Simulation summary

Task: estimate the DFT-r2SCAN result for a missing La atom in hexagonal La$_2$O$_3$ [P-3m1, no. 164] (charge state -3) (remark: such values missed their lab check, which had only other elements).
Answer: initial-state La 3d binding-energy shift from the perfect crystal (mean over 3 atoms 3.7 Å from the defect's centre) -0.11 eV, initial-state La 3d binding-energy shift from the perfect crystal (one atom 3.8 Å from the defect's centre) -0.34 eV, initial-state La 3d binding-energy shift from the perfect crystal (mean over 4 atoms 3.9 Å from the defect's centre) -0.36 eV and initial-state La 3d binding-energy shift from the perfect crystal (one atom 5.5 Å from the defect's centre) -0.55 eV